Within HSE, Al2Ga2P2BiSb (Pmm2, no. 25) (remark: without LO-TO splitting) is found to have a top zone-centre optical mode of 394 cm⁻¹.

V4GePN2 (P-6m2, no. 187) was studied in HSE (remark: without LO-TO splitting), where its top zone-centre optical mode equals 602 cm⁻¹.

Within GGA-PBEsol, Y2Ge2O7 (C2/m, no. 12) (+2% biaxial strain parallel to (001)) (remark: without LO-TO splitting) is found to have a top zone-centre optical mode of 911 cm⁻¹.

Within GGA-PBEsol, CuNiP (P4/nmm) (remark: without LO-TO splitting) is found to have a top zone-centre optical mode of 398 cm⁻¹.

Within HSE, InGaAsBi (P-4m2, no. 115) (remark: without LO-TO splitting) is found to have a top zone-centre optical mode of 232 cm⁻¹.

Within r²SCAN, Ga4BAs5 (R3m, no. 160) (uniaxially strained by -0.5% along [11-20]) (remark: without LO-TO splitting) is found to have a top zone-centre optical mode of 637 cm⁻¹.

Within GGA-PBEsol, CdZnSe2 (P3m1) (remark: without LO-TO splitting) is found to have a top zone-centre optical mode of 231 cm⁻¹.

wurtzite CdSe (P63mc) (+1% biaxial strain in the (10-10) plane) was studied in GGA-PBEsol (remark: without LO-TO splitting), where its top zone-centre optical mode equals 180 cm⁻¹.

Within GGA-PBEsol, Ca4PI5 (C2/m, no. 12) (remark: without LO-TO splitting) is found to have a top zone-centre optical mode of 265 cm⁻¹.

TaMoPtNi (Pmmm, no. 47) was studied in PET-OMat-S (machine-learned potential) (remark: without LO-TO splitting), where its top zone-centre optical mode equals 213 cm⁻¹.

Sr2CaAu (P4mm) was studied in GGA-PBEsol (remark: without LO-TO splitting), where its top zone-centre optical mode equals 171 cm⁻¹.

Within GGA-PBEsol, TiCu2Al (F-43m, no. 216) (in the TiCu2Ga lattice) (remark: without LO-TO splitting) is found to have a top zone-centre optical mode of 357 cm⁻¹.

Within HISS, Ba2OsBiO6 (R-3, no. 148) (6 GPa) (remark: not the ground state; without LO-TO splitting) is found to have a top zone-centre optical mode of 826 cm⁻¹.

Within GGA-PBEsol, ordered CuZn0.5Cd0.5VO4 (C2/m, no. 12) (remark: without LO-TO splitting) is found to have a top zone-centre optical mode of 821 cm⁻¹.

Within GGA-PBEsol, Lu2InSn3O6 (C2/m, no. 12) (remark: without LO-TO splitting) is found to have a top zone-centre optical mode of 549 cm⁻¹.

Within BLYP, MgPbZnSe3 (P3m1, no. 156) (remark: without LO-TO splitting) is found to have a top zone-centre optical mode of 264 cm⁻¹.

Within GGA-PBEsol, ZrRh2 (Fd-3m, no. 227) (remark: without LO-TO splitting) is found to have a top zone-centre optical mode of 316 cm⁻¹.

Ru2CuAl3 (P4/mmm, no. 123) was studied in GGA-PBEsol (remark: without LO-TO splitting), where its top zone-centre optical mode equals 376 cm⁻¹.

Within GGA-PBEsol, ordered AlP0.6As0.4 (Imm2, no. 44) (2 GPa) (remark: without LO-TO splitting) is found to have a top zone-centre optical mode of 449 cm⁻¹.

Na3AlP2 (Ibam, no. 72) was studied in PET-OMAD-S (machine-learned potential) (remark: without LO-TO splitting), where its top zone-centre optical mode equals 400 cm⁻¹.

Within r²SCAN, SrGeTa2O8 (C2/m) (remark: without LO-TO splitting) is found to have a top zone-centre optical mode of 944 cm⁻¹.

AgAlTe2 (P3m1) was studied in AM05 (remark: without LO-TO splitting), where its top zone-centre optical mode equals 290 cm⁻¹.

rock-salt ZrS was studied in r²SCAN (remark: without LO-TO splitting), where its top zone-centre optical mode equals 242 cm⁻¹.

K2PdSe2 (Cmc2_1, no. 36) was studied in SevenNet-0 (machine-learned potential) (remark: without LO-TO splitting), where its top zone-centre optical mode equals 191 cm⁻¹.